Simulation summary

Formula  System  Functional  Remark  O 1s XPS binding energy shift (initial-state approximation) referenced to the mean of all O sites in the defect-free film [eV]  Initial-state ΔBE(O 1s) vs. the same atom without the defect [eV]
low-density non-crystalline InGaZnO₄ (mass density 5.24 g/cm³)  O atom (neighbours Ga at 1.89 Å (which has 4 O), In at 2.12 Å (3 O), In at 2.15 Å (5 O); 3.39 Å from the defect) at an O vacancy (charge 0; the missing O was bonded to 2 In and 2 Zn; nearest metals In at 1.5 Å, Zn at 2.3 Å, In at 2.3 Å, Zn at 3.3 Å and Ga at 3.4 Å)  r²SCAN  not checked against measurements; a learned potential made the glass; with the core hole its sign may differ  0.11  -0.39
amorphous In-Zn oxide (In:Zn = 2:1)  O atom (bonded to 2 In and 2 Zn; 2.89 Å from the defect) at interstitial H (charge +1; as a hydroxyl; nearest metals Zn at 2.7 Å, In at 2.7 Å, In at 2.9 Å, Zn at 3.0 Å and In at 3.2 Å)  r²SCAN  not checked against measurements; a learned potential made the glass; without the cell's charged background, about 0.2 eV higher per unit of positive charge; with the core hole its sign may differ  -0.14  -0.21
a-In–Ga–Zn–O with cation ratio In:Ga:Zn = 1:2:1  O atom (bonded to 2 In and 1 Ga; 3.04 Å from the defect) at an O vacancy holding one H (charge +1; as H on metal; the missing O was bonded to 2 In and 1 Ga; nearest metals In at 2.0 Å, In at 2.1 Å, Ga at 3.0 Å, In at 3.3 Å and Zn at 3.3 Å)  r²SCAN  not checked against measurements; a learned potential made the glass; without the cell's charged background, about 0.2 eV higher per unit of positive charge; with the core hole its sign may differ  -0.06  0.27
a-In–Ga–Zn–O with cation ratio In:Ga:Zn = 1:4:1  O atom (bonded to 2 In, 1 Ga and 1 Zn; 3.41 Å from the defect) at interstitial H (charge -1; as a hydroxyl; nearest metals Ga at 2.4 Å, Zn at 2.5 Å, Zn at 2.5 Å, Ga at 2.8 Å and In at 3.0 Å)  r²SCAN  not checked against measurements; a learned potential made the glass; it may ionize in a larger cell; metals trap two of the electrons, and in HSE06 such forms are almost never as stable as charge +1; without the cell's charged background, about 0.2 eV higher per unit of positive charge; with the core hole its sign may differ  -0.31  -0.24
a-In–Ga–Zn–O with cation ratio In:Ga:Zn = 2:2:1  O atom (bonded to 3 Ga; 2.53 Å from the defect) at interstitial H (charge -1; as H on metal; nearest metals In at 2.0 Å, Ga at 2.1 Å, In at 2.2 Å, Ga at 2.6 Å and Ga at 3.0 Å)  r²SCAN  not checked against measurements; a learned potential made the glass; usually not the lowest form at this charge; without the cell's charged background, about 0.2 eV higher per unit of positive charge; with the core hole its sign may differ  0.45  -0.15
a-In–Ga–Zn–O with cation ratio In:Ga:Zn = 2:3:1  O atom (bonded to 1 In and 2 Ga; 2.66 Å from the defect) at an O vacancy holding two H (charge 0; as two H on metals; the missing O was bonded to 2 In, 1 Ga and 1 Zn; nearest metals In at 1.8 Å, Ga at 2.1 Å, Zn at 2.4 Å, In at 2.4 Å and In at 3.4 Å)  r²SCAN  not checked against measurements; a learned potential made the glass; with the core hole its sign may differ  0.22  0.04
amorphous InZnO_x (In/Zn = 1/3)  O atom (neighbours Zn at 1.88 Å (which has 3 O), Zn at 2.05 Å (4 O), Zn at 2.06 Å (4 O), In at 2.19 Å (6 O); 3.36 Å from the defect) at an O vacancy holding one H (charge +1; as H on metal; the missing O was bonded to 1 In and 3 Zn; nearest metals Zn at 1.9 Å, Zn at 1.9 Å, Zn at 2.5 Å, In at 2.7 Å and In at 3.3 Å)  r²SCAN  not checked against measurements; a learned potential made the glass; the structure isn't a minimum in HSE06; without the cell's charged background, about 0.2 eV higher per unit of positive charge; with the core hole its sign may differ  0.60  0.30
a-In–Ga–Zn–O with cation ratio In:Ga:Zn = 2:1:1  O atom (bonded to 2 In and 2 Zn; 3.18 Å from the defect) at an O vacancy (charge 0; the missing O was bonded to 2 In and 2 Zn; nearest metals Zn at 1.6 Å, In at 1.9 Å, In at 2.2 Å, Zn at 2.4 Å and In at 3.5 Å)  r²SCAN  not checked against measurements; a learned potential made the glass; with the core hole its sign may differ  0.37  0.15